Within r²SCAN, La2Rh7 (space group R-3m) is found to have a (ρλ)_max (worst transport axis) of 23.9 ×10⁻¹⁶ Ω m².
Within r²SCAN, Tm2NiAs2 (space group P63/mmc) is found to have a C_abs/V of a small sphere in water (400–700 nm) of 13 μm²/μm³ and a C_abs/V of a small sphere in water (700–1350 nm) of 5.1 μm²/μm³.
Sr2Rh2As (space group C2/c) was studied in r²SCAN, where its mean imaginary dielectric constant ε₂ due to interband transitions at wavelengths of 800 to 2500 nm equals 27.
NH4LiPO3F (space group P21/c) was studied in r2SCAN+rVV10, where its electron effective mass m* equals 0.53 m₀.
Within HSE06, CeAg3F7 (space group Cm) is found to have a theoretical direct band gap of 2.43 eV, a theoretical electronic band gap E_g with SOC included of 2.21 eV and a theoretical min. direct gap (incl. SOC) of 2.21 eV.
Within r²SCAN, Ac2(CN2)NI (space group Cmmm) is found to have a V/N of 21.7 Å3/atom.
CeMoN3 (space group Pnma) was studied in r²SCAN, where its N 2p PDOS per atom integrated over occupied states equals 3.9 and its normalized first moment of the occupied N 2p projected density of states about E_F equals -3.79 eV.
Within r²SCAN, Ca2IrIn3 (space group P63/mmc) is found to have a (ρλ)_max (worst transport axis) of 21.3 ×10⁻¹⁶ Ω m².
SrPbCdO2Br2 (space group Cm) was studied in r²SCAN, where its hole effective mass at 19° from the normal to the bc plane equals 1.4 m₀, its m*_h,b equals 2.6 m₀ and its hole effective mass at 19° from the c axis equals 3.1 m₀.
LaIr4B4 (space group P42/n) was studied in r²SCAN, where its (ρλ)_max (worst transport axis) equals 54.6 ×10⁻¹⁶ Ω m².
Within r2SCAN+rVV10, C2H7CuNO6P2 (space group P21/c) is found to have a N-site V_zz of -6.53 ×10²¹ V/m², an electric field gradient asymmetry η at the nitrogen nucleus of 0.58, a magnitude of the N quadrupole coupling constant of 3.23 MHz, a highest nuclear quadrupole resonance frequency of nitrogen of 2.88 MHz, a Cu-site V_zz of -15.5 ×10²¹ V/m² and an electric field gradient asymmetry η at the copper nucleus of 0.15.
Within r²SCAN, Sc5HfPd4 (space group P4/mmm) is found to have a V/N of 18.9 Å3/atom.
Within r²SCAN, Ti2Co2RhIrSi2 (space group P-4m2) is found to have a modulus of the Co atomic spin moment with SO coupling of 1.63 μ_B, a modulus of the Rh atomic spin moment with SO coupling of 0.30 μ_B, a modulus of the Ir atomic spin moment with SO coupling of 0.23 μ_B and a net spin magnetisation including spin-orbit coupling of 3.99 μB per formula unit.
Within r²SCAN, Sm3InS6 (space group Pnnm) is found to have a Sm 5d PDOS per atom integrated over occupied states of 1.8, an In 5s PDOS per atom integrated over occupied states of 0.9, an occupied In 5s band center relative to the valence band maximum of -6.11 eV, an In 5p PDOS per atom integrated over occupied states of 1.5, a S 3p PDOS per atom integrated over occupied states of 4.7 and an occupied S 3p band center relative to the valence band maximum of -2.12 eV.
Ni2PdGe2 (space group Pm) was studied in r²SCAN, where its L* (CIELAB colour) equals 78, its a* equals 1, its b* value equals 6 and its C* (CIELAB color) equals 6.
Within r²SCAN, PdPt3Ag2 (space group P-3m1) is found to have an intensity reflection coefficient at 450 nm of 59 %, an intensity reflection coefficient at 550 nm of 65 %, an intensity reflection coefficient at 633 nm of 70 % and an intensity reflection coefficient at 650 nm of 71 %.
Within r²SCAN, Zr5S8 (space group C2/m) is found to have a λ_dip (reflectance) of 600 nm and a reflectivity at the dip wavelength of 16 %.
potassium bifluoride (KHF2) (space group R-3m) was studied in HSE06, where its theoretical direct band gap equals 8.73 eV and its theoretical electronic band gap E_g with SOC included equals 8.71 eV.
C15 erbium dialuminide was studied in r²SCAN, where its plasma energy equals 3.87 eV, its root-mean-square Fermi velocity equals 4.21 ×10⁵ m/s and its ρ_0λ product equals 15.8 ×10⁻¹⁶ Ω m².
TaBS (space group R-3m) was studied in r2SCAN+rVV10, where its plasma energy equals 2.95 eV, its root-mean-square Fermi velocity equals 5.39 ×10⁵ m/s, its ρ_0λ product equals 36.0 ×10⁻¹⁶ Ω m², its lowest plasma frequency ω_p equals 0.33 eV, its maximum plasma frequency equals 3.61 eV and its electrical resistivity times electron mean free path (ρ·λ) for transport along the best axis equals 24.1 ×10⁻¹⁶ Ω m².
Within r2SCAN+rVV10, CeYBr3 (space group C2/m) is found to have a m*_h,b of 1.6 m₀, a hole band mass in a direction inclined at 2° to [100] of 3.9 m₀ and a hole effective mass at 2° from the normal to the ab plane of 38 m₀.
tin telluride (SnTe) (space group P63/mmc) was studied in r2SCAN+rVV10, where its plasma energy equals 2.47 eV, its root-mean-square Fermi velocity equals 7.03 ×10⁵ m/s, its ρ_0λ product equals 60.9 ×10⁻¹⁶ Ω m², its lowest plasma frequency ω_p equals 2.03 eV, its maximum plasma frequency equals 3.17 eV and its electrical resistivity times electron mean free path (ρ·λ) for transport along the best axis equals 39.2 ×10⁻¹⁶ Ω m².
Ti2Cr3Si (space group R-3m) was studied in r²SCAN, where its magnitude of the Cr quadrupole coupling constant equals 10.6 MHz, its highest nuclear quadrupole resonance frequency of chromium equals 5.42 MHz, its Si-site V_zz equals -3.25 ×10²¹ V/m² and its electric field gradient asymmetry η at the silicon nucleus equals 0.00.
Within r²SCAN, La6AuZn (space group I4/mmm) is found to have a (ρλ)_max (worst transport axis) of 143 ×10⁻¹⁶ Ω m².
Within r²SCAN, Sb-121 Moessbauer spectrometry of Mg2NiSbO6 (space group P21/m) is found to have a Sb isomer shift relative to InSb of 7.99 mm/s, a quadrupole coupling eQV_zz at the Sb site of -6.15 mm/s, a Sb-site V_zz of 14.0 ×10²¹ V/m² and an electric field gradient asymmetry η at the antimony nucleus of 0.41.
Tb2FeSi2 (space group C2/m) was studied in r²SCAN, where its real part of the dielectric function at 633 nm equals 3.7 and its Im(ε) at 633 nm equals 17.
Within r²SCAN, Hf3ZrC4 (space group Pm-3m) is found to have a Hf-site V_zz of 0.33 ×10²¹ V/m², an electric field gradient asymmetry η at the hafnium nucleus of 0.00, a magnitude of the Hf quadrupole coupling constant of 27.2 MHz, a highest nuclear quadrupole resonance frequency of hafnium of 5.83 MHz and a Zr-site V_zz of 0.00 ×10²¹ V/m².
Within r2SCAN+rVV10, NaPuCl5 (space group C2/c) is found to have an energy above the ground-state hull of 22 meV atom⁻¹, an E_coh per atom of 3.76 eV per atom, a theoretical density of 3.88 g/cc and a heat of formation with spin-orbit effects included of -2.145 eV per atom.
V3Cr2B6 (space group Cmmm) was studied in r²SCAN, where its V/N equals 8.3 Å3/atom.
Nb4MnPt5 (space group P4/mmm) was studied in r²SCAN, where its density of states at the Fermi energy equals 0.42 per eV per atom.
CaMgSnO4 (space group Imma) was studied in r²SCAN, where its energy above the ground-state hull equals 68 meV atom⁻¹, its E_coh per atom equals 5.20 eV per atom, its theoretical density equals 4.48 g/cc and its heat of formation with spin-orbit effects included equals -2.564 eV per atom.
ScNiIrZn (space group Pmmm) was studied in r²SCAN, where its Ni–Zn nearest-neighbor distance equals 2.66 angstrom and its Sc–Ir nearest-neighbor distance equals 2.66 angstrom.